Simulation summary

| Formula | Space group | Case | Method | V/N [Å³ per atom] |
|---|---|---|---|---|
| Mo2WNbS8 | Cm, no. 8 | +1.2% [010] uniaxial strain | GFN1-xTB (tight binding) | 17 |